| formula | symmetry | method | calculated band gap [eV] |
|---|---|---|---|
| Re3BeAlSi4 | I4mm, tetragonal | HSE | 0.27 |
| Pb2ZnF6 | I4/mmm, tetragonal | HSE | 5.59 |
| TlAsSe2 | Cm, monoclinic | HSE | 0.49 |
| K2PdSeS | C2/m, monoclinic | r²SCAN+rVV10 | 1.15 |
| Si3P2 | P3m1, trigonal | DD-r²SCANH | 1.21 |
| PbCl2-type ThS2 | Pnma, orthorhombic | HSE | 1.76 |
| K34Cd5SiO24 | P31m, trigonal | HSE | 2.86 |
| AlSi3As | Cc, monoclinic | HSE | 1.14 |